{"compound": "A15 Nb3Te", "method": "r²SCAN", "superconducting gap variation over the Fermi surface (r2SCAN) [%]": 35, "ξ_clean (r²SCAN) [nm]": 122, "r2SCAN London penetration depth λ_L in the clean limit [nm]": 55, "λ_ep⟨(ħω)²⟩ with the r²SCAN functional [meV²]": 261, "Allen-Dynes logarithmic average frequency ω_ln calculated with the r2SCAN functional [meV]": 18.8}
{"compound": "AlZr2", "space_group": "I4/mcm", "method": "r²SCAN", "superconducting gap variation over the Fermi surface (r2SCAN) [%]": 51, "ξ_clean (r²SCAN) [nm]": 192, "r2SCAN London penetration depth λ_L in the clean limit [nm]": 65, "λ_ep⟨(ħω)²⟩ with the r²SCAN functional [meV²]": 184, "Allen–Dynes logarithmic average frequency [meV]": 14.9}
{"compound": "Y2ON", "space_group": "R-3m", "method": "r²SCAN", "superconducting gap variation over the Fermi surface (r2SCAN) [%]": 38, "ξ_clean (r²SCAN) [nm]": 828, "r2SCAN London penetration depth λ_L in the clean limit [nm]": 40, "λ_ep⟨(ħω)²⟩ with the r²SCAN functional [meV²]": 629, "Allen–Dynes logarithmic average frequency [meV]": 33.8}
{"compound": "LiTl2", "space_group": "I4/mmm", "method": "r²SCAN", "superconducting gap variation over the Fermi surface (r2SCAN) [%]": 17, "ξ_clean (r²SCAN) [nm]": 237, "r2SCAN London penetration depth λ_L in the clean limit [nm]": 40, "λ_ep⟨(ħω)²⟩ with the r²SCAN functional [meV²]": 77, "Allen-Dynes logarithmic average frequency ω_ln calculated with the r2SCAN functional [meV]": 4.9}
{"compound": "GaPt2Zn", "space_group": "P4/mmm", "method": "r²SCAN", "superconducting gap variation over the Fermi surface (r2SCAN) [%]": 207, "ξ_clean (r²SCAN) [nm]": 3100, "r2SCAN London penetration depth λ_L in the clean limit [nm]": 32, "λ_ep⟨(ħω)²⟩ with the r²SCAN functional [meV²]": 50, "Allen-Dynes logarithmic average frequency ω_ln calculated with the r2SCAN functional [meV]": 6.3, "thermodynamic critical field μ₀H_c(T = 0 K) [mT]": 3}
{"compound": "B2C2Er", "space_group": "P4/mbm", "method": "r²SCAN", "superconducting gap variation over the Fermi surface (r2SCAN) [%]": 28, "ξ_clean (r²SCAN) [nm]": 231, "r2SCAN London penetration depth λ_L in the clean limit [nm]": 46, "λ_ep⟨(ħω)²⟩ with the r²SCAN functional [meV²]": 1483, "Allen-Dynes logarithmic average frequency ω_ln calculated with the r2SCAN functional [meV]": 35.5, "clean-limit depairing current density [MA/cm²]": 21}
{"compound": "Bi3Th", "space_group": "Pm-3m", "method": "r²SCAN", "superconducting gap variation over the Fermi surface (r2SCAN) [%]": 46, "ξ_clean (r²SCAN) [nm]": 200, "r2SCAN London penetration depth λ_L in the clean limit [nm]": 48, "λ_ep⟨(ħω)²⟩ with the r²SCAN functional [meV²]": 29, "Allen–Dynes logarithmic average frequency [meV]": 3.7}
{"compound": "InS2Ta", "space_group": "P-6m2", "method": "r²SCAN", "superconducting gap variation over the Fermi surface (r2SCAN) [%]": 102, "ξ_clean (r²SCAN) [nm]": 428, "r2SCAN London penetration depth λ_L in the clean limit [nm]": 65, "λ_ep⟨(ħω)²⟩ with the r²SCAN functional [meV²]": 201, "Allen-Dynes logarithmic average frequency ω_ln calculated with the r2SCAN functional [meV]": 10.4}